Computed values

## bare TiN(100) surface, C atom (bonded to H and 2 C; one of 2 alike) of intact adsorbed CoCp(CO)2, 0.86 nm⁻² coverage
PBEsol ΔSCF on r2SCAN+rVV10 geometries results
remark: not checked against measurements; partly dissociated, with a bond stretched by over 18%
core-level C 1s binding-energy shift (relative to C bonded to H, 2 C and Co in gaseous CoCp(CO)2, after adding the adsorbate-free surface's work function): -4.11 eV

## bare Si(100), with buckled dimers (p(2×2)), C atom (bonded to 3 H and F) of intact adsorbed CH3F, coverage 0.85 per nm²
PBEsol ΔSCF on r2SCAN+rVV10 geometries results
remark: not checked against measurements; less sure, as electrons probably drifted into a level that the hole pulls down
core-level C 1s binding-energy shift (relative to C bonded to 3 H and F in gaseous CH3F): -1.41 eV

## a-SiO2 with F coverage of 4.1 nm⁻², C atom (in C4H8O; bonded to 3 H and C) of reacted butanal (inserted into a surface Si-O bond), 0.69 nm⁻² coverage
HSE06 ΔSCF on r2SCAN+rVV10 geometries results
remark: not checked against measurements; one small patch, and a learned potential made the glass; the surface is metastable, as it has a lower form; other products may be lower
core-level C 1s binding-energy shift (relative to C bonded to 3 H and C in gaseous butanal): -0.25 eV

## bare α-Al2O3(0001), C atom (in CH3; bonded to 3 H, and to Al of the surface; one of 2 alike) of reacted InMe3 (split into CH3In (on O) and 2 × CH3 (on Al)), coverage 0.73 per nm²
HSE06 ΔSCF on r2SCAN+rVV10 geometries results
remark: not checked against measurements; other products may be lower
core-level C 1s binding-energy shift (relative to C bonded to 3 H and In in gaseous InMe3): -1.07 eV

## monoclinic HfO2(001) hydroxylated to 7.6 bridged OH groups/nm², C atom (in C5H7O2; bonded to H and 2 C) of reacted acetylacetone (enol) (split into C5H7O2 (on Hf) and H (on O)), 0.95 nm⁻² coverage
r2SCAN ΔSCF on r2SCAN+rVV10 geometries results
remark: not checked against measurements; other products may be lower
core-level C 1s binding-energy shift (relative to C bonded to H and 2 C in gaseous Hacac): -1.08 eV
initial-state part of the C 1s shift (relative to C bonded to H and 2 C in gaseous Hacac): 0.09 eV
final-state (screening) part of the C 1s shift (relative to C bonded to H and 2 C in gaseous Hacac): -1.17 eV

## adsorbate-free Mo (110) facet, C atom (in C6H5S; bonded to H and 2 C, and to Mo of the surface; C-C 1.43 to 1.46 Å, C-surface Mo 2.23 Å; one of 2 alike) of reacted PhSH (split into C6H5S (on Mo) and H (on Mo)), 0.89 nm⁻² coverage
PBEsol ΔSCF on r2SCAN+rVV10 geometries results
remark: not checked against measurements; other products may be lower
core-level C 1s binding-energy shift (relative to C bonded to H and 2 C in gaseous PhSH, 1.39 and 1.39 Å from its heavy neighbours, after adding the adsorbate-free surface's work function): -1.57 eV

## adsorbate-free Ru (0001) facet, C atom (in C4H10NSi; bonded to 2 H and C, and to 2 Ru of the surface) of reacted SiH3(NEt2) (split into C4H10NSi (on Ru) and 3 × H (on Ru)), 0.99 nm⁻² coverage
RPBE ΔSCF on r2SCAN+rVV10 geometries results
remark: not checked against measurements; other products may be lower
core-level C 1s binding-energy shift (relative to C bonded to 3 H and C in gaseous SiH3(NEt2), after adding the adsorbate-free surface's work function): -1.53 eV

## β-Si3N4(0001) with 6.0 NH2 and 6.0 NH per nm², C atom (bonded to 2 H, O and C; one of 4 alike) of intact adsorbed Hf(OEt)4, coverage 0.67 per nm²
HSE06 ΔSCF on r2SCAN+rVV10 geometries results
remark: not checked against measurements
core-level C 1s binding-energy shift (relative to C bonded to 2 H, O and C in gaseous Hf(OEt)4): -1.48 eV

## O-covered Ir(111) (0.25 ML, fcc sites, 2×2), C atom (in C5H4N; bonded to N and C, and to O of the surface) of reacted pyridine (split into C5H4N (on Ir and O) and H (on Ir)), 0.98 nm⁻² coverage
RPBE ΔSCF on r2SCAN+rVV10 geometries results
remark: not checked against measurements; other products may be lower
core-level C 1s binding-energy shift (relative to C bonded to H, N and C in gaseous pyridine, after adding the adsorbate-free surface's work function): 0.51 eV

## InGaZnO4 (amorphous, bare surface), C atom (bonded to 3 H and C; C-C 1.52 Å) of intact adsorbed SiH3(NiPr2), 0.86 nm⁻² coverage
PBEsol ΔSCF on r2SCAN+rVV10 geometries results
remark: not checked against measurements; one small patch, and a learned potential made the glass; partly dissociated, with a bond stretched by over 18%; at best metastable, as a reacted form is lower; a bond of the surface opens
core-level C 1s binding-energy shift (relative to C bonded to 3 H and C in gaseous SiH3(NiPr2)): 0.71 eV

## bare RuAl(110), C atom (bonded to H and 2 C, and to 2 Ru of the surface) of intact adsorbed Ru(EtCp)2, coverage 1.00 per nm²
RPBE ΔSCF on r2SCAN+rVV10 geometries results
remark: not checked against measurements; partly dissociated, with a bond stretched by over 18%; at best metastable, as a reacted form is lower
core-level C 1s binding-energy shift (relative to C bonded to H, 2 C and Ru in gaseous Ru(EtCp)2, 1.43, 1.43 and 2.18 Å from its heavy neighbours, after adding the adsorbate-free surface's work function): -0.59 eV